compound	system	theory	remark	result
amorphous SiO2 with 4.1 OH per nm²	reaction O-H* + SiMe2(NMe2)2 → O-SiMe2(NMe2)* + HNMe2 (SiMe2(NMe2)2 = bis(dimethylamino)dimethylsilane), 1.45 nm² cell	r2SCAN+rVV10	this method missed its lab check on barriers; one patch of a glass that a learned potential made; the slab has a lower form	activation barrier (from the adsorbed state) 0.50 eV; transition-state energy (relative to the separated reactants) -0.80 eV
otherwise clean Si(001)-2×1 with in-plane strain ε∥ = +3.0%	reaction SiH2Cl* → SiHCl* + H* (decomposition of an adsorbed fragment; the group's H moves to a surface Si atom that is three or more bonds from its site, and its Si atom bonds to a surface Si atom that is two bonds from its site) at the two atoms of one dimer (Si-SiH2Cl and Si-Cl), cell cross-section 2.51 nm² parallel to the surface	r2SCAN+rVV10	this method missed its lab check on barriers; a bare dimer is flat rather than buckled in some state; a lower path may exist; on this stretched face a flat dimer may be lower	activation barrier 1.37 eV; reverse barrier 2.30 eV
Si₀.₅Ge₀.₅(100)-(2×1) with one H per dimer atom	etch step Cl2(g) → Cl (on a further Ge) + Cl (on a further Si), with the surface's Ge-Si parted (the first reaction of Cl2 near the Ge-Si dimer bond of (*Si)2(*SiH)GeH), initial first coordination shell of one Ge: H at 1.54 Å and Si at 2.40, 2.41, 2.44 Å, in-plane cell area 1.22 nm²	rev-vdW-DF2//r2SCAN+rVV10	r2SCAN+rVV10 missed its lab check on barriers; another bond may react more easily; one random arrangement of the alloy	activation barrier (from the adsorbed state) 0.21 eV; transition-state energy (relative to the separated reactants) -0.06 eV; reverse barrier 2.94 eV; overall barrier (largest rise from any state to a later one) 0.21 eV
amorphous Si₃N₄, surface groups: 4.3 NH₂/nm² + 4.3 NH/nm²	reaction C5HF6O2* + H* → Hhfac at a full inhibitor layer of hexafluoroacetylacetone (enol) (bound by Hhfac + NH2* → C5HO2F6* + NH3; 1.7 per nm²), cell footprint 1.16 nm²	HSE06-D3(BJ)//r2SCAN+rVV10	r2SCAN+rVV10 missed its lab check on layers' densities and losses; its edge-sharing tetrahedra may be unusually reactive; one patch of a glass that a learned potential made; the slab has a lower form	activation barrier 3.85 eV; reaction energy (to the adsorbed products) 3.39 eV; reaction energy (to the separated products) 4.08 eV; desorption energy of the gaseous product 0.69 eV
Ge(110) surface with its remaining dangling bonds terminated by H	reaction Si2H5* → SiH* + SiH4(g) (elimination from an adsorbed fragment; the group's SiH3 leaves with one of its own H atoms) at two bonded surface atoms (Ge-Si2H5 and Ge-H), cell cross-section 1.36 nm² parallel to the surface	rev-vdW-DF2//r2SCAN+rVV10	not checked against measurements	activation barrier 1.53 eV; reverse barrier (from the adsorbed products) 0.07 eV; overall barrier (largest rise from any state to a later one, desorption included) 1.65 eV
Pt(111) with 0.9 F/nm² on the terrace	etch step *PtF2 + *F → PtF3(g) (the Pt is an adatom, and takes F from the terrace), simulation cell with a 1.07 nm² cross-section parallel to the surface	RPBE//r2SCAN+rVV10	not checked against measurements; its electronic state is in doubt	activation barrier 0.65 eV; reverse barrier (from the adsorbed products) 1.16 eV
aminated monoclinic-phase HfO₂(001) whose surface holds 3.8 bridging NH₂ and 3.8 bridging OH per nm²	etch step *Hf + *OH + HF(g) + NH3(g) → *Hf-F + H2O(g) + NH3(g) (HF turning OH into H2O, with NH3 as the proton's relay), simulation cell with a 1.06 nm² cross-section parallel to the surface	RPBE//r2SCAN+rVV10	not checked against measurements; the barrier may be largely the molecule's release from another site; the surface is metastable, as it has a lower form	activation barrier (from the adsorbed state) 0.54 eV; transition-state energy (relative to the separated reactants) -0.19 eV
Ti(0001) with 7.6 F/nm² on the terrace	etch step *TiF + *F → TiF2(g) (the Ti is an adatom, and takes F from the terrace), simulation cell with a 1.19 nm² cross-section parallel to the surface	r2SCAN+rVV10	not checked against measurements; r2SCAN+rVV10's magnetism here may be an artefact; the initial surface has a lower form	activation barrier 0.61 eV
a-InGaZnO₄ with 6.9 OH/nm²	reaction O-AlCl2* + H2O → O-AlCl(OH)* + HCl (co-reactant's ligand exchange; following O-H* + AlCl3 → O-AlCl2* + HCl; the grafted Al is bonded to one O and one OH of the surface), cell cross-section 1.16 nm² parallel to the surface	HSE06-D3(BJ)//r2SCAN+rVV10	r2SCAN+rVV10 missed its lab check on barriers; a higher saddle may lie on the way; one patch of a glass that a learned potential made; the barrier may be largely the molecule's release from another site	activation barrier (from the adsorbed state) 0.89 eV; transition-state energy (relative to the separated reactants) 0.06 eV; reverse barrier (from the adsorbed products) 0.09 eV; overall barrier (largest rise from any state to a later one, desorption included) 1.31 eV